DFT results

Crystal & Symmetry & Method & Remark & Calculated band gap [eV] \\
\hline
tetragonal Sr$_{8}$Bi$_{5}$As & I$\bar{4}$ & hybrid DFT (HSE06) & - & 0.00 \\
cubic Sc$_{3}$Ni$_{6}$Si$_{2}$ & Im$\bar{3}$m & DFT (r2SCAN) & - & 0.00 \\
K8ZnTl10 & P4/nnc & hybrid DFT (HSE06) & - & 0.30 \\
triclinic C$_{9}$H$_{11}$BO$_{4}$ & P$\bar{1}$ & r2SCAN+rVV10 & - & 3.91 \\
monoclinic Rb$_{3}$DyY$_{2}$Se$_{6}$ & C2/m & hybrid DFT (HSE06) & 4f levels left out & 2.75 \\
monoclinic K$_{3}$AgNp$_{2}$S$_{6}$ & C2/m & hybrid DFT (HSE06) & - & 2.14 \\
orthorhombic Cs$_{2}$BeCrS$_{4}$ & Fddd & hybrid DFT (HSE06) & - & 2.23 \\
calcite-type strontium carbonate & - & hybrid DFT (HSE06) & - & 6.56 \\
monoclinic Y$_{2}$GeTe$_{4}$ & C2/m & hybrid DFT (HSE06) & - & 1.27 \\
orthorhombic Sc$_{3}$Pd$_{2}$Zn$_{9}$ & Immm & DFT (r2SCAN) & - & 0.00 \\
tetragonal Ba$_{4}$Bi$_{2}$S & I4/mmm & hybrid DFT (HSE06) & - & 1.00 \\
triclinic C$_{10}$H$_{24}$Cl$_{4}$CuN$_{4}$S$_{2}$ & P$\bar{1}$ & hybrid DFT (HSE06) & - & 3.04 \\
cubic Ti$_{3}$SiN$_{4}$ & Pm$\bar{3}$m & hybrid DFT (HSE06) & - & 0.00 \\
triclinic C$_{20}$H$_{32}$Cl$_{9}$In$_{3}$P$_{4}$ & P1 & hybrid DFT (HSE06) & - & 4.26 \\
CaMg3O4 & Cmmm & hybrid DFT (HSE06) & - & 5.81 \\
monoclinic RbHgCl$_{2}$F & P2$_{1}$/m & hybrid DFT (HSE06) & - & 3.79 \\
tetragonal Ca$_{2}$AgAu$_{4}$Al$_{3}$ & P$\bar{4}$m2 & DFT (r2SCAN) & - & 0.00 \\
monoclinic Cu$_{5}$Au$_{4}$Zn & C2/m & DFT (r2SCAN) & - & 0.00 \\
monoclinic Ca$_{2}$Mn$_{2}$P$_{2}$N & C2/m & DFT (r2SCAN) & - & 0.00 \\
orthorhombic CsRbCuAs & Ama2 & r2SCAN+rVV10 & - & 1.40 \\
monoclinic KFe(SO$_{4}$)$_{2}$·H$_{2}$O & P2$_{1}$/m & hybrid DFT (HSE06) & - & 3.65 \\
rhombohedral RbEuCl$_{3}$ & R3c & hybrid DFT (HSE06) & - & 3.06 \\
hexagonal Ir$_{2}$B & P6$_{3}$/mmc & DFT (r2SCAN) & - & 0.00 \\
cubic SrCaAuBi & F$\bar{4}$3m & hybrid DFT (HSE06) & - & 0.43 \\